Calculated properties

Calculations on ordered CdSe₀.₅S₀.₅ [No. 115] (+1% axial strain in the [100] direction) with PBE+D3(BJ) yield a mean electron effective mass of 0.09 m_e.

With LDA, we obtain for Na₂AgBi₃S₆ [No. 12] a mean electron effective mass of 0.21 m_e.

Calculations on GeTi2O6 [C2] with GGA-PBEsol (remark: doubtful) yield a mean electron effective mass of 1.91 m_e.

With r2SCAN+D3(BJ)-ATM, we obtain for Mg3CdSnSiO8 [R3m] a mean electron effective mass of 0.33 m_e.

Calculations on Ag2PbO2 [C2/c] with GGA-PBE yield a mean electron effective mass of 0.57 m_e.

With GGA-PBE, we obtain for SnSi2O6 [C222] (at 10 GPa) a mean electron effective mass of 0.63 m_e.

With GFN1-xTB (tight binding), we obtain for ordered AgBr₀.₅I₀.₅ [No. 12] (applied [010]–[100] shear of +2.4%) a mean electron effective mass of 0.42 m_e.

With r²SCAN, we obtain for Mg₂HfGeO₆ [No. 146] a mean electron effective mass of 0.51 m_e.

With GGA-PBEsol, we obtain for LaScO₃ [No. 12] (-0.5% (100) biaxial strain) a mean electron effective mass of 1.01 m_e.

Calculations on Li₈S₃O [No. 221] with GGA-PBE yield a mean electron effective mass of 0.47 m_e.

With GGA-PBE, we obtain for LiCuI2 [Pmn21] a mean electron effective mass of 0.25 m_e.

With r2SCAN+D3(BJ)-ATM, we obtain for ScInO3 [R3c] a mean electron effective mass of 0.41 m_e.

With GGA-PBE, we obtain for LiBiTi₂O₆ [No. 146] (+2% (0001) biaxial strain) (remark: doubtful) a mean electron effective mass of 0.99 m_e.

With GGA-PBE, we obtain for HfZrGe2O8 [C222] a mean electron effective mass of 0.57 m_e.

Calculations on ordered Hf₀.₂₅Zr₀.₂₅Ti₀.₅O₂ [No. 3] (+1% axial strain in the [010] direction) with r²SCAN yield a mean electron effective mass of 2.20 m_e.

With LDA, we obtain for ScSbSe₃ [No. 160] a mean electron effective mass of 0.67 m_e.

Calculations on Na₂BiSbTe₄ [No. 12] with GGA-PBEsol yield a mean electron effective mass of 0.13 m_e.

With AM05, we obtain for Pb2TiHfO6 [P4/mmm] (remark: doubtful) a mean electron effective mass of 0.71 m_e.

With LAK, we obtain for TiSiC₂ [No. 186] a mean electron effective mass of 0.73 m_e.

Calculations on NaTaO₃ [No. 62] with GGA-PBEsol yield a mean electron effective mass of 1.37 m_e.

With GGA-PBE, we obtain for ordered CuCl₀.₅Br₀.₅ [No. 156] (+0.8% (0001) biaxial strain) a mean electron effective mass of 0.17 m_e.

Calculations on ordered Ga₀.₅Al₀.₅N [No. 156] (-2% axial strain in the [1-100] direction) with GGA-PBE yield a mean electron effective mass of 0.24 m_e.

With PBEsol+U, we obtain for ScBi2FeO6 [R3] (+2% biaxial strain in the (0001) plane, other dimensions held) (remark: doubtful) a mean electron effective mass of 3.20 m_e.

Calculations on AlPb2NbO6 [Pmm2] with GGA-PBE (remark: doubtful) yield a mean electron effective mass of 1.26 m_e.